Formula & System & Theory & Remark & Result \\
\hline
V_N–O complex near the Al2SiO5/GaN(0001) interface & depth 1.5 Å in the GaN, Ga-polar (0001) face against Al2SiO5, interface 1 & HISS & one site in one model; the defect moves or rebonds away from this site; not checked against measurements & binding energy E_b referenced to an isolated O atom, positive for a bound state, with the defect charge unchanged at +1 7.54 eV \\
Si dangling bond (backed by two Si and one O) with added O near the interface of HfSiO4 on Si(001) & bottom interface Si(001)/HfSiO4, no. 2, 0.6 Å on the Si side & DFT (r2SCAN) & one site in one model; the site was built around H, so may be tight; a lower structure may be missing; the passivant also bonds to other atoms; includes a wider rearrangement of the stack; not checked against measurements & E_b vs. free O atom (E_F = E_V of Si, positive if bound) 7.41 eV; dissociation energy to release a free O atom with the Fermi level at midgap of Si (positive if bound) 7.88 eV; dissociation energy to release a free O atom with the Fermi level at the CBM of Si (positive if bound) 8.26 eV \\
Ga dangling bond (backed by three N) after O addition, near the interface of SiO2 on the polar faces of GaN & depth 0.7 Å in the GaN, Ga-polar (0001) face against SiO2, interface 1 & DFT (r2SCAN) & one site in one model; the site was built around H, so may be tight; a lower structure may be missing; the passivant also bonds to other atoms; not checked against measurements & binding energy E_b referenced to an isolated O atom, positive for a bound state, with the defect charge unchanged at +1 2.20 eV; binding energy E_b referenced to an isolated O atom, positive for a bound state, with the defect charge unchanged at 0 4.37 eV; binding energy E_b referenced to an isolated O atom, positive for a bound state, with the defect charge unchanged at -1 6.92 eV; E_b vs. free O atom (E_F = E_V of GaN, positive when bound) 2.20 eV; E_bind(O) (isolated-atom reference, exothermic positive, E_F at midgap of GaN) 3.90 eV; O binding energy E_b (free-atom reference, positive if bound, E_F at the GaN CBM) 6.21 eV \\
C dangling bond (backed by three C, a C on a Si site of the top layer) with added O near the interface of SiO2 on the polar faces of 4H-SiC (model 4) & 1.1 Å deep in 4H-SiC, interface 1, Si-face (0001) 4H-SiC/SiO2 & DFT (r2SCAN) & one site in one model; the site was built around H, so may be tight; a lower structure may be missing; the defect moves or rebonds away from this site; its depth differs with its charge; not checked against measurements & binding energy E_b referenced to an isolated O atom, positive for a bound state, with the defect charge unchanged at -1 6.16 eV; energy released on binding a free O atom with the Fermi level at the bottom of the 4H-SiC conduction band 5.89 eV \\
SiO2/Si0.75Ge0.25(001) strained to Si & Si dangling bond (backed by two Si and one Ge, a centre of the Pb family) with added O near the interface, d_int = 0.9 Å (in Si0.75Ge0.25, from interface #1) & DFT (r2SCAN) & one site in one model; the site was built around H, so may be tight; a lower structure may be missing; the passivant also bonds to other atoms; includes a wider rearrangement of the stack; its rebonding leaves an atom further out short of a bond; not checked against measurements & binding energy E_b referenced to an isolated O atom, positive for a bound state, with the defect charge unchanged at 0 7.73 eV; binding energy E_b referenced to an isolated O atom, positive for a bound state, with the defect charge unchanged at -1 7.38 eV; E_b vs. free O atom (E_F = E_V of Si0.75Ge0.25, positive when bound) 7.73 eV; E_bind(O) (isolated-atom reference, exothermic positive, E_F at midgap of Si0.75Ge0.25) 7.73 eV; O binding energy E_b (free-atom reference, positive if bound, E_F at the Si0.75Ge0.25 CBM) 7.50 eV \\